Simulation summary

Crystal	Symmetry	System	Functional	Result	observed
triclinic diarsenic trisulfide	P-1, #2	-	r²SCAN+D3(BJ)	calculated direct gap Eg,dir 2.314 eV	As2S3 (phase not stated): smallest direct gap 2.9 eV (single crystal, 10 K, strong direct-transition edge, optical absorption)
wurtz-stannite Cu2HgS4Si	-	-	HSE06	calculated direct gap Eg,dir 1.671 eV	-
O3-NaCoO2	R-3m	-1% uniaxial strain along [1-100]	HSE03	calculated direct gap Eg,dir 3.944 eV	-
stannite Cu2ZnGeS4	I-42m	-	HSE06	calculated direct gap Eg,dir 1.688 eV; median optical transition energy 6.394 eV	band gap 2.25 eV (stannite, 300 K, direct)
C7H7N5O2S	P-1	at 3 GPa	r²SCAN+D3(BJ)	calculated direct gap Eg,dir 3.758 eV	-
monoclinic BaBiFTe2	C2/m, #12	-	LAK	calculated direct gap Eg,dir 0.945 eV	-
cubic ordered Sr0.25Ca0.75Po	Pm-3m, #221	biaxially strained by +1.5% in the (110) plane	HSE06	calculated direct gap Eg,dir 2.124 eV; median optical transition energy 5.119 eV; strain energy Es 4.292 meV atom⁻¹; average in-plane stress (tensile positive) 0.880 GPa	-
triclinic C6F8O4	P-1, #2	P = 1.5 GPa	HSE06+D3(BJ)	calculated direct gap Eg,dir 4.572 eV	-
rhombohedral BaSSrTe	R3m, #160	-	WC	calculated direct gap Eg,dir 1.925 eV	-
monoclinic AcLaSeTe3Tl2	C2/m, #12	-	PBE0	calculated direct gap Eg,dir 2.673 eV	-
tetragonal CaPb4Se5	I4/m, #87	in the unit cell of CaPb4S5	PBEsol	calculated direct gap Eg,dir 0.739 eV	-
triclinic C7H7NO3Se	P-1, #2	-	N12	calculated direct gap Eg,dir 1.688 eV	-